DFT results

Formula & Symmetry & Theory & Result \\
\hline
monoclinic Cs$_{3}$Y$_{2}$PaS$_{6}$ & C2/m, monoclinic & r²SCAN+rVV10 & density of states at the Fermi energy including spin-orbit interaction 0.46 per eV per atom \\
monoclinic NaHP$_{2}$O$_{6}$ & C2/c, monoclinic & r2SCAN & electric field gradient (EFG) V$_{zz}$ at sodium nuclei -1.78 ×10²¹ V/m²; asymmetry parameter η of the Na EFG tensor 0.22; magnitude of e²qQ/h at the Na site 4.48 MHz; position of the highest-frequency peak in the sodium NQR spectrum 2.26 MHz; electric field gradient (EFG) V$_{zz}$ at hydrogen nuclei 0.58 ×10²¹ V/m²; asymmetry parameter η of the H EFG tensor 0.33 \\
orthorhombic Sr$_{9}$Cr$_{5}$O$_{18}$ & Cmc2$_{1}$, orthorhombic & r²SCAN+U shifted to the HSE06 gap & long-wavelength refractive index 2.01; optical permittivity ε$_{opt}$ 4.03; refractive index at 589 nm 2.11; birefringence Δn at long wavelengths 0.017; optical anisotropy Δn (589 nm) 0.034; photon energy hν at the 1 per micron onset of direct absorption 2.19 eV \\
C10H8N4I4 & P-1 & r²SCAN+rVV10 shifted to the HSE06 gap & theoretical absorption onset energy minus bandgap 0.00 eV; photon energy hν at the 10 per micron onset of direct absorption 2.30 eV; photovoltaic efficiency limit of a 0.5 μm film from direct optical transitions 22.6 % \\
monoclinic Rb$_{3}$CuHg$_{2}$F$_{9}$ & C2/m, monoclinic & r2SCAN & electron effective mass along b 0.95 m₀; effective mass of electrons at an angle of 26° to the crystallographic c axis 1.3 m₀; electron effective mass along a direction 9° from [101] 5.0 m₀ \\
tetragonal Ca$_{3}$Co(SeO$_{3}$)$_{4}$ & I4$_{1}$/a, tetragonal & HSE06 & theoretical minimum direct band gap 4.74 eV \\
tetragonal BaZrIr & P4/nmm, tetragonal & r2SCAN & interband part of Im ε(ω) at a photon energy of 0.5 eV 22; interband part of Im ε(ω) at a photon energy of 0.75 eV 19; interband part of Im ε(ω) at a photon energy of 1 eV 21; interband part of Im ε(ω) at a photon energy of 1.25 eV 21; interband part of Im ε(ω) at a photon energy of 1.5 eV 19; interband part of Im ε(ω) at a photon energy of 2 eV 9.1 \\
La2CoC4 & Ibam & r2SCAN & average volume of lanthanum atoms by Bader partitioning 20.6 Å³; average volume of cobalt atoms by Bader partitioning 12.3 Å³; average volume of carbon atoms by Bader partitioning 13.1 Å³ \\
Ca2LaPt2 & P21/m & r2SCAN & bulk modulus B$_{0}$ 54 GPa \\
hexagonal Hf$_{2}$SnB & P6$_{3}$/mmc, hexagonal & r2SCAN & interband part of Im ε(ω) at a photon energy of 0.5 eV 27; interband part of Im ε(ω) at a photon energy of 0.75 eV 30; interband part of Im ε(ω) at a photon energy of 1 eV 31; interband part of Im ε(ω) at a photon energy of 1.25 eV 20; interband part of Im ε(ω) at a photon energy of 1.5 eV 18; interband part of Im ε(ω) at a photon energy of 2 eV 18 \\
orthorhombic Mn$_{3}$Al$_{2}$B$_{2}$ & Cmmm, orthorhombic & r2SCAN & average volume per atom 10.9 Å³ per atom \\
monoclinic Cu$_{3}$Mg$_{3}$(AsO$_{4}$)$_{4}$ & P2$_{1}$/c, monoclinic & r²SCAN+U & 2p orbital population per O atom (occupied states) 5.1; O 2p-band center vs. VBM (occupied states) -2.80 eV \\
Y2AlGe2 & P4/mbm & r2SCAN & modulus of rigidity (G) 51.0 GPa; modulus of elasticity in tension 127 GPa; lateral contraction ratio ν 0.24; theoretical density 5.51 g/cm3; incompressibility K 80.5 GPa; A$_{U}$ 0.90 \\
Rb2TaI2Br4 & Fmmm & r²SCAN+rVV10 & theoretical band gap 0.37 eV \\
tetragonal BaAc$_{2}$Mn$_{2}$O$_{7}$ & I4/mmm, tetragonal & r²SCAN+U & electric field gradient (EFG) V$_{zz}$ at barium nuclei 6.39 ×10²¹ V/m²; asymmetry parameter η of the Ba EFG tensor 0.00; magnitude of e²qQ/h at the Ba site 36.5 MHz; position of the highest-frequency peak in the barium NQR spectrum 18.2 MHz; electric field gradient (EFG) V$_{zz}$ at manganese nuclei 1.77 ×10²¹ V/m²; asymmetry parameter η of the Mn EFG tensor 0.00 \\
tetragonal BaPtCm$_{2}$O$_{5}$ & P4/mbm, tetragonal & r2SCAN & magnitude of the Cm spin magnetic moment with spin-orbit coupling 6.13 μ_B \\